Compound	Symmetry	Method	Result
hexagonal Zr<sub>5</sub>GaSb<sub>3</sub>	P6<sub>3</sub>/mcm, No. 193	DFT (r2SCAN)	reflectivity (450 nm) 44 %; reflectivity (550 nm) 50 %; reflectivity (633 nm) 54 %; reflectivity (650 nm) 54 %
hexagonal VCo<sub>4</sub>Pt	P6/mmm, No. 191	DFT (r2SCAN)	mean Bader effective charge Q<sub>B</sub> of V 1.15 e; mean Bader effective charge Q<sub>B</sub> of Co -0.01 e; mean Bader effective charge Q<sub>B</sub> of Pt -1.12 e
tetragonal Bi<sub>2</sub>IrO<sub>6</sub>	P4<sub>2</sub>/mnm, No. 136	DFT (r2SCAN)	Ir–O nearest-neighbor distance 1.92 Å; Bi–O nearest-neighbor distance 2.25 Å
Cs2PbF4	I4/mmm	DFT (r2SCAN)	mean Bader effective charge Q<sub>B</sub> of Cs 0.91 e; mean Bader effective charge Q<sub>B</sub> of Pb 1.56 e; mean Bader effective charge Q<sub>B</sub> of F -0.84 e